Calculated properties

1. HfSi (hafnium monosilicide) [No. 62], (111) facet, outer planes as cut: Si/Hf/Si/Hf at depths of 0.0/0.7/0.8/1.1 Å, axes: 6.9 × 3.8 × 5.2 Å: rev-vdW-DF2 (remark: not checked against measurements) work function 4.42 eV
2. porous methylated silica glass (SiCOH) containing two CH3 groups per three Si (modeled by Si27C18O45H54), one Ar atom, at one cell's bottleneck, centred 2.87 Å from the nearest atom of the undisturbed glass, closest contact Ar to H 2.98 Å, at the transition state: r2SCAN+rVV10 (remark: the glass is a bond-switching model; the top is approximate, as no saddle converged) harmonic wavenumber of the guest with the glass held still (highest mode) 30 cm-1, harmonic wavenumber of the guest with the glass held still (2nd highest mode) 20 cm-1
3. Pt8Al21 [No. 88]: rev-vdW-DF2 (remark: not checked against measurements) harmonic free energy of formation at 200 °C -0.740 eV/atom, harmonic free energy of formation at 300 °C -0.736 eV/atom, harmonic free energy of formation at 400 °C -0.733 eV/atom
4. amorphous Si3N4 with 4.3 NH2 and 4.3 NH per nm², reaction Ru(tmm)(CO)3 → Ru(tmm)(CO)2* + CO (Ru(tmm)(CO)3 = tricarbonyl(trimethylenemethane)ruthenium) at a full inhibitor layer of butyltrihydroxysilane (bound by Si(nBu)(OH)3 + NH2* → SiC4H11O3* + NH3; 3.4 per nm²), 1.16 nm² cell: ωB97M-V//r2SCAN+rVV10 (remark: not checked against measurements; from a constrained structure, not a true saddle; its edge-sharing tetrahedra may be unusually reactive; one patch of a glass that a learned potential made; the slab has a lower form) transition-state energy (relative to the separated reactants) 3.46 eV, activation barrier (from the adsorbed state) 4.08 eV, shift of the transition-state energy by the inhibitor (inhibited less uninhibited surface, each at its best site) 2.61 eV
5. clean (111) surface of platinum, tetrakis(dimethylamido)hafnium adsorbed on a full inhibitor layer of acetylacetone (enol) (bound by Hacac → C5H7O2* + ½ H2; 2.4 per nm²), 1.67 nm² cell: transition-state theory on r2SCAN+rVV10 (remark: not checked against measurements; with estimated vibrations) log10 of the rate constant of molecular desorption in s⁻¹ (150 °C) 12.3
6. GaN(0001) after 1.0 HCl per nm² adsorb on a surface having three Ga–OH and one Ga–H2O per four top-layer Ga atoms, 1.05 nm² cell: rev-vdW-DF2//r2SCAN+rVV10 (remark: the polar slab has an unscreened field; the starting surface has a lower form) shift of the vacuum level from the unmodified surface (against the potential deep in the slab) 0.38 eV
7. decomposition of a surface-bound C6 chain to 2 CCC adsorbates on the (321) surface of molybdenum, chain-C6: a chain of bare carbon atoms: harmonic transition-state theory on optB88-vdW//rev-vdW-DF2 (remark: the same calculation in rev-vdW-DF2 missed its lab check on barriers) log10 of the forward rate constant in s⁻¹ (200 °C) 3.7, log10 of the forward rate constant in s⁻¹ (300 °C) 5.4, log10 of the forward rate constant in s⁻¹ (400 °C) 6.6, log10 of the backward rate constant in s⁻¹ (300 °C, per site at unit coverages) 1.8
8. CF3C(O)2CC(CF3)O* on Rh(211): rev-vdW-DF2 (remark: this method missed its lab check) formation energy (against H2O(g), CH4(g), HF(g) and H2(g)) 9.62 eV
9. low quartz (silicon(IV) oxide), silicon-site vacancy, net spin 0 μB at charge -2 and 1 μB at charge -3: r2SCAN (remark: a lower electronic state was found; an unsure charge correction; one vibration describes it poorly; from an extrapolated curve; such barriers missed their lab check, and real ones can be far lower) Marcus capture barrier (electron capture at charge -2) 0.04 eV
10. gas-phase reaction HfCp2Cl2 + B(OH)(OSiH3)2 → Hf(OB(OSiH3)2)Cp2Cl + HCl, second reactant: a molecular model of boron's hydroxyl; surface modeled: silica: PW6B95-D3(BJ)//ωB97X-D3(BJ) (remark: not checked against measurements; the saddle lies below the separated products) activation enthalpy at 298 K (from separated reactants, singlet path) 18.8 kJ/mol
11. solid Ga2(C8H18As)2(Et)4 (C8H18As has SMILES CC(C)(C)[As-]C(C)(C)C), molecular crystal, space group P2/c, 2 formula units per primitive cell, hypothetical packing copied from the In analogue: r2SCAN+rVV10//rev-vdW-DF2 (remark: the same calculation in rev-vdW-DF2 missed its lab check on differences between like compounds; melting and decomposition are ignored) log10 of the vapor pressure in Pa (25 °C) -8.7, log10 of the vapor pressure in Pa (150 °C) -0.7, log10 of the vapor pressure in Pa (200 °C) 1.3, log10 of the vapor pressure in Pa (250 °C) 2.9, sublimation temperature at a vapor pressure of 1 Torr 498 K
12. a-Ga-Zn-O (Ga:Zn = 2:1) containing an F_i defect, at a site where it rests at charge -1 as a fluoride ion, with F bonded to Ga at 1.92 Å, Zn at 2.10 Å, Fermi level at the conduction band minimum, against ½F2: HSE06 (remark: a learned potential made the glass; not checked against measurements; one site in one model) formation energy (charge -1) -3.65 eV
13. Si-N bond breaking by OH⁻(aq) in SiBN modeled as a Si(OH)3-NHBH2 cluster, 3 further explicit waters, etchant at 1 mol/L, associative path: r2SCAN-D4/SMD//B3LYP-D4 (remark: this method missed its lab check) Gibbs energy of the reactant complex relative to the separated reactants (25 °C) -19.4 kJ/mol, Gibbs energy of the first transition state relative to the separated reactants (Si-O forms, 25 °C) 39.8 kJ/mol, Gibbs energy of the intermediate relative to the separated reactants (adduct, 25 °C) 12.9 kJ/mol, Gibbs energy of the second transition state relative to the separated reactants (Si-N breaks and H transfer, 25 °C) 53.9 kJ/mol, Gibbs energy of the product complex relative to the separated reactants (25 °C) -61.3 kJ/mol
14. a-InGaZnO (In:Ga:Zn = 1:3:2), O atom (bonded to 2 Ga and 1 Zn; 3.40 Å from the defect) at an O vacancy (charge 0; the missing O was bonded to 1 In, 1 Ga and 1 Zn; nearest metals Zn at 1.7 Å, In at 2.0 Å, Ga at 2.6 Å, Zn at 3.2 Å and Ga at 3.6 Å): r2SCAN (remark: such values missed their lab check; a learned potential made the glass) quadrupole coupling C_Q of ¹⁷O 3.74 MHz, field-gradient asymmetry η 0.39
15. a-InGaZnO (In:Ga:Zn = 1:2:1), O atom (neighbours Zn at 1.93 Å (which has 4 O), Ga at 1.96 Å (4 O), In at 2.14 Å (5 O), In at 2.58 Å (6 O); 2.04 Å from the defect) at an O vacancy holding one H (charge -1; as H on metal; the missing O was bonded to 1 In, 2 Ga and 1 Zn; nearest metals Ga at 1.8 Å, In at 2.0 Å, In at 2.2 Å, Zn at 2.5 Å and In at 3.2 Å): LAK ΔSCF on r2SCAN geometries (remark: not checked against measurements; a learned potential made the glass; the structure isn't a minimum in HSE06; metals trap two of the electrons, and in HSE06 such forms are almost never as stable as charge +1; without the cell's charged background, about 0.2 eV higher per unit of positive charge) core-level O 1s binding-energy shift (relative to its element's mean in the defect-free film) -1.01 eV
16. MoSi2 (moly disilicide) [No. 139], random vacancies on the Mo sublattice, 3.2 per 100 lattice sites, or 10% of the Mo sites: r2SCAN on PBEsol geometries rough share of the projected density of states at the Fermi level (on Mo) 74 %, rough share of the projected density of states at the Fermi level (on Si) 26 %
17. aqueous conversion of [LaF2(H2O)6]⁺ (dodecahedral, singlet) to [LaF2(H2O)4]⁺ (octahedral, singlet), balanced by liquid water: r2SCAN-D4/SMD//B3LYP-D4 with no outer waters (remark: not checked against measurements) standard Gibbs energy change at 25 °C 12.0 kJ/mol
18. reaction Ni(EtCp)* + H* → Ni* + EtCpH* on Si-terminated NiSi2(111), EtCpH: 1-ethylcyclopentadiene: harmonic transition-state theory on rev-vdW-DF2 (remark: this method missed its lab check on barriers; the path may rise further; only an estimate, as no saddle converged) log10 of the forward rate constant in s⁻¹ (200 °C, per site at unit coverages) -0.6, log10 of the forward rate constant in s⁻¹ (300 °C, per site at unit coverages) 1.8, log10 of the forward rate constant in s⁻¹ (400 °C, per site at unit coverages) 3.6, log10 of the backward rate constant in s⁻¹ (300 °C, per site at unit coverages) 4.3
19. amorphous In-Zn mixed oxide with a molar In-to-Zn ratio of 1:2, In atom (with a share of the trapped electrons; neighbours O at 2.15, 2.16, 2.16, 2.33 and 2.37 Å; nearest metal Zn at 2.76 Å; 2.1 Å from the defect) at an O vacancy (charge 0; the missing O was bonded to 2 In and 2 Zn; nearest metals Zn at 1.7 Å, In at 1.8 Å, In at 2.1 Å, Zn at 2.9 Å and Zn at 3.5 Å): r2SCAN (remark: such values missed their lab check, which had only other elements; a learned potential made the glass; it may ionize in a larger cell) quadrupole coupling C_Q of ¹¹⁵In -48 MHz, field-gradient asymmetry η 0.27
20. reaction Ni(iPr-amd)2* → Ni(CH3CH(CH3)NC(CH3)NC(CH3)CH3)(iPr-amd)* + H* on Al/Ni-terminated NiAl(110), iPr-amd: N,N'-diisopropylacetamidinate: optB88-vdW//rev-vdW-DF2 (remark: the same calculation in rev-vdW-DF2 missed its lab check) activation barrier from the adsorbed reactant 1.22 eV, energy of the transition state relative to the gas-phase reactant -1.14 eV
21. 3R-moly disulfide [No. 160], oxygen-for-sulfur substitution, on the 3a site with 3 Mo neighbours at a mean 2.40 Å, with the pure elements as reservoirs: rev-vdW-DF2 with HSE06 band edges (remark: not checked against measurements) formation energy with Fermi level in mid gap -1.21 eV, most stable charge with Fermi level in mid gap 0.00 e
22. gaseous Sn(acac)⁻, triplet, anion of: (acetylacetonato)tin: ωB97X-D3(BJ) (remark: a ground state's spin is unsure) Hirshfeld charge on the Sn atom -0.05 e, Hirshfeld charge on the acetylacetonato ligand -0.95 e, Hirshfeld spin population on the Sn atom 0.92, Hirshfeld spin population on the acetylacetonato ligand 1.08
23. CH2N(C)CHC* → CH2NC* + CHC* on Ni-terminated δ-Ni2Si(100) (lattice parameters b < a < c): rev-vdW-DF2 C-N distance in the transition state (breaking bond) 1.98 Å, magnitude of the transition state's imaginary frequency (rigid slab) 342 cm-1, net Bader charge on the adsorbate in the transition state -2.44 e, zero-point correction to the forward barrier -0.10 eV
24. Sc,Nb-codoped polar orthorhombic Hf0.5Zr0.5O2 (Pca2₁) with 12.5% Sc and 12.5% Nb on the cation sites, stress-free, one quasi-random Hf12Zr12Sc4Nb4O64 cell, uniform polarization reversal with the polar and spacer layers swapping roles: r2SCAN+rVV10 (remark: not checked against measurements) energy of the reversed state relative to the start, with the dopants left in place 1.9 meV per formula unit, spontaneous polarization (half the charge switched along c) 54.8 μC/cm²
25. bare bixbyite Y2O3(111), reaction Y* + NbCl5(g) → [1 Nb in Y's place, with 2 Cl adsorbed]* + YCl3(g) at a top Y atom (originally bonded to 5 O), 1.94 nm² cell: HSE06-D3(BJ)//r2SCAN+rVV10 (remark: not checked against measurements) reaction energy of the conversion -4.98 eV
26. silylation channel of the gas-phase AlF3 + SiHCl3 reaction leading to Al(SiCl3)F2 + HF: transition-state theory with Eckart tunneling on ωB97M-V//ωB97X-D3(BJ) (remark: not checked against measurements) log10 of the rate constant in cm³ molecule⁻¹ s⁻¹ (100 °C, high-pressure limit) -37.9, log10 of the rate constant in cm³ molecule⁻¹ s⁻¹ (200 °C, high-pressure limit) -32.8, log10 of the rate constant in cm³ molecule⁻¹ s⁻¹ (300 °C, high-pressure limit) -29.5, log10 of the rate constant in cm³ molecule⁻¹ s⁻¹ (400 °C, high-pressure limit) -27.2
27. amorphous InGaZnO4 of low density (5.24 g/cm³), Zn atom (bonded to 3 O; 3.14 Å from the defect) at an O vacancy (charge +2; the missing O was bonded to 2 Ga and 1 Zn; nearest metals Zn at 2.8 Å, Ga at 3.0 Å, Ga at 3.1 Å, Ga at 3.1 Å and Zn at 3.1 Å): HSE06 on r2SCAN geometries (remark: such values missed their lab check; a learned potential made the glass; includes a lasting rearrangement of the glass) quadrupole coupling C_Q of ⁶⁷Zn 45.8 MHz
28. gas-phase dissociative electron attachment e⁻ + SiF3(NMe2) → SiF3 + NMe2⁻: ωB97M-V//ωB97X-D3(BJ) (remark: not checked against measurements) thermochemical threshold energy at 0 K 4.11 eV
29. V_O near the Al2O3/Al0.25Ga0.75N(0001) interface, 3.2 Å into the amorphous Al2O3 from interface 2, the N face, (000-1), of Al0.25Ga0.75N against Al2O3, at a site bonded to 3 Al: r2SCAN (remark: one site in one model; shallow levels aren't counted; includes a wider rearrangement of the stack; a lower structure may be missing) stable charge with the Fermi level at the VBM of Al0.25Ga0.75N 2 e, stable charge with the Fermi level at the CBM of Al0.25Ga0.75N 0.00 e
30. the gas-phase dissociative electron attachment e⁻ + OsCl3 → OsCl2 + Cl⁻: r2SCAN-D4//ωB97X-D3(BJ) (remark: not checked against measurements) thermochemical threshold energy at 0 K 0.10 eV
31. reaction of HF with SiH3–SnH3 (model compound for SiGeSn) that cleaves the Si–Sn linkage in aqueous solution, 3 further explicit waters, etchant at 1 mol/L, associative path: LC-ωPBE-D3(BJ)/SMD//B3LYP-D4 (remark: this method missed its lab check; rough, as its top isn't a saddle) Gibbs energy barrier at 25 °C (largest rise from the reactants or any minimum reached first) 101.7 kJ/mol, log10 of the Eyring rate per bond in s⁻¹ (25 °C, 1 mol/L of etchant) -5.0
32. hydroxylated wurtzite ZnO(0001), with 5.6 bridging OH per nm², surface O atom (bonded to H and 2 Zn; accepting an H bond from O; 0.2 Å above the adsorbate-free surface's top heavy atom) beside the adsorbed product of the step O-H* + GaEt3 → O-GaEt2* + C2H6, coverage 0.92 per nm²: PBEsol ΔSCF on r2SCAN+rVV10 geometries (remark: its lab check passed, but had no case like this; the slab has an unscreened polarization field; the slab's own field lowers the top's lines by roughly 0.2 eV against the substrate's; the product may have lower forms) core-level O 1s binding energy (from the vacuum level of the adsorbate-free surface, calibrated to one measured line) 534.51 eV, core-level O 1s binding-energy shift (relative to the substrate's own line) 0.99 eV